{"formula": "Ca3MnO4", "sg": "C2/m", "xc": "r²SCAN+U", "hole mass (along b) [m_e]": 3.7, "hole mass (at 14° from the normal to the bc plane) [m_e]": 17, "hole mass (at 14° from c) [m_e]": 37}